Calculated properties

rhombohedral Al5GaAsP5 (R3) by HSE06 hybrid DFT → optical absorption threshold at 10 per micron 3.821 eV, 589 nm reflectivity 24.70 %, n at 589 nm 2.976, 589 nm extinction coefficient 0.000, n at 193 nm 2.038, 193 nm extinction coefficient 3.017
monoclinic In2Al3GaP4As2 (C2) by PET-OMAD-S (machine-learned potential) → B0 71 GPa
hexagonal Y2Rh3Si (P63/mmc), (10-10) facet, 4.7 Å film by HSE06 hybrid DFT → average DOS within approximately ±0.2 eV of the Fermi level 0.569 states/eV per atom
tetragonal SrCu4Sn2 (I4/mcm), (101) facet, 5.6 Å film by HSE06 hybrid DFT → average DOS within approximately ±0.2 eV of the Fermi level 0.390 states/eV per atom
SrAu2Al2, (100)-oriented slab, about 9 Å thick (on the ordered crystal's own axes), with Ge for the outermost Al by r2SCAN meta-GGA → electron work function 3.98 eV
tetragonal HfAgZn (P4/nmm) by DFT (PBEsol) → average DOS within approximately ±0.2 eV of the Fermi level 0.503 states/eV per atom
tetragonal Ta4Mo5 (I4/mmm), (110) facet, 6.8 Å film by rev-vdW-DF2 → electron work function 4.92 eV
Zr2TiGeO8 (Cmm2), neutral Zr vacancy (site 2 of 2), 24-atom cell, from the pure elements by r2SCAN meta-GGA → energy of formation 16.53 eV